r²SCAN run on ZnInGaO4 [R3m, No. 160], B incorporated on the Ga sublattice (B_Ga), ordered structure, charge state +2, off-center B finished: distance from B to O (the nearest O among the neighbors of B and of its starting site) = 1.46 Å, stretching force constant between B and O (the nearest O among the neighbors of B and of its starting site) = 11.8 eV/Å², distance from B to O (the 2nd nearest O among the neighbors of B and of its starting site) = 1.51 Å, stretching force constant between B and O (the 2nd nearest O among the neighbors of B and of its starting site) = 9.9 eV/Å², distance from B to O (the 3rd to 4th nearest O among the neighbors of B and of its starting site) = 1.52 Å, stretching force constant between B and O (the 3rd to 4th nearest O among the neighbors of B and of its starting site) = 4.6 eV/Å²